r2SCAN gives La2(CN2)3 (C2/c, No. 15) a magnetic moment of 0.00 μB/atom.
r2SCAN gives Mg2WN3 (C2/c) a magnetic moment of 0.00 μB/atom.
r²SCANh predicts that V3MoO6 (R3, No. 146) has a magnetic moment of 0.00 μB/atom.
HSE06 gives Sr7Ag8Cr(AsO4)8 (P1) (remark: the magnetic order is undecided) a magnetic moment of 0.07 μB/atom.
r²SCAN+rVV10 predicts that CuAu-ordered CuGaSe2 has a magnetic moment of 0.00 μB/atom.
optB86b-vdW gives ilmenite-type CdGeO3 a magnetic moment of 0.00 μB/atom.
r²SCAN+U+rVV10 gives gamma-Mg2GeO4 a magnetic moment of 0.00 μB/atom.
r²SCAN+rVV10 predicts that TbP3S6 (P21/m) (remark: 4f moments left out) has a magnetic moment of 0.00 μB/atom.
r²SCANh gives ordered Ba0.125Ca0.875Ge2O5 (Cm, No. 8) a magnetic moment of 0.00 μB/atom.
r²SCAN+rVV10 predicts that AgPS (Pnma, No. 62) has a magnetic moment of 0.00 μB/atom.
r2SCAN gives UFeSi (Pnma) (remark: the magnetic order is undecided) a magnetic moment of 0.18 μB/atom.
r²SCAN+rVV10 predicts that BaSiO3 (P21/c) has a magnetic moment of 0.00 μB/atom.
r²SCAN+rVV10 predicts that Ta2CrB6 (P6/mmm, No. 191) has a magnetic moment of 0.27 μB/atom.
r2SCAN gives Gd2NiP2 (P6_3/mmc, No. 194) (remark: the magnetic order is undecided) a magnetic moment of 2.84 μB/atom.
r2SCAN predicts that CaCrF4 (I4/mcm, No. 140) (remark: the magnetic order is undecided) has a magnetic moment of 0.67 μB/atom.
r²SCAN+rVV10 predicts that SrHgSb (C2/m, No. 12) has a magnetic moment of 0.00 μB/atom.
HSE06 predicts that CaMoO3 (Pnma, No. 62) has a magnetic moment of 0.00 μB/atom.
HSE06 predicts that Ca4Fe9O17 (C2, No. 5) (remark: the magnetic order is undecided) has a magnetic moment of 0.47 μB/atom.
HSE06 gives CrZrSbO6 (P4_2nm, No. 102) a magnetic moment of 0.00 μB/atom.
optB86b-vdW predicts that DyAsTe (Pnma, No. 62) (remark: 4f moments left out) has a magnetic moment of 0.00 μB/atom.
r²SCAN+rVV10 gives K2Sn2Se5 (C2/c, No. 15) a magnetic moment of 0.00 μB/atom.
r2SCAN gives InOsO4 (P2/c, No. 13) a magnetic moment of 0.00 μB/atom.
HSE06 predicts that PbMg7Al8O8N8 (P1) has a magnetic moment of 0.00 μB/atom.
r²SCAN+rVV10 predicts that Ni2BiS (I4/mmm, No. 139) has a magnetic moment of 0.00 μB/atom.
r²SCAN+rVV10 gives Sr2ZnMoO6 (P21/c) a magnetic moment of 0.00 μB/atom.
r2SCAN gives Ti6ON (P-31c, No. 163) a magnetic moment of 0.00 μB/atom.
r2SCAN gives ordered Ta0.5Nb0.5O2 (I4_1, No. 80) a magnetic moment of 0.00 μB/atom.
r²SCAN+rVV10 gives NaSCN (Pnma, No. 62) a magnetic moment of 0.00 μB/atom.
r2SCAN gives CuMg2AlSe4 (I-42m) a magnetic moment of 0.00 μB/atom.
r²SCAN+rVV10 predicts that Ce3SbAs2 (Immm) (remark: the magnetic order is undecided) has a magnetic moment of 0.00 μB/atom.
r²SCAN+rVV10 predicts that AsSe2 (C2, No. 5) has a magnetic moment of 0.00 μB/atom.
r2SCAN predicts that Ca4Ag3In (R-3m, No. 166) has a magnetic moment of 0.00 μB/atom.